{"compound": "MnPd2", "space_group": "Cmcm", "method": "r2SCAN", "remark": "not the ground state", "min. optical phonon freq. at Γ (imag. as negative) [cm^-1]": 35.12}
{"compound": "Ca2Rh", "space_group": "I4/mmm", "method": "PBEsol", "min. optical phonon freq. at Γ (imag. as negative) [cm^-1]": 104.5}
{"compound": "Hg2GeSe4", "space_group": "I-42m", "method": "PET-OMAD-S (machine-learned potential)", "min. optical phonon freq. at Γ (imag. as negative) [cm^-1]": 34.80}
{"compound": "AlCuSTe", "space_group": "I212121", "method": "PET-OMat-S (machine-learned potential)", "min. optical phonon freq. at Γ (imag. as negative) [cm^-1]": 51.70}
{"compound": "TaW6Co", "space_group": "P4/mmm", "method": "SevenNet-0 (machine-learned potential)", "min. optical phonon freq. at Γ (imag. as negative) [cm^-1]": 59.15}
{"compound": "alpha-Mg2O7V2", "system": "uniaxial strain ∥ [010]: -3%", "method": "r2SCAN", "min. optical phonon freq. at Γ (imag. as negative) [cm^-1]": 113.7}
{"compound": "Ir3Pd", "space_group": "Pmmn", "method": "PET-OMat-S (machine-learned potential)", "min. optical phonon freq. at Γ (imag. as negative) [cm^-1]": 87.11}
{"compound": "SSiZr", "space_group": "P4/nmm", "system": "-2% (110) biaxial strain", "method": "r2SCAN", "min. optical phonon freq. at Γ (imag. as negative) [cm^-1]": 135.2}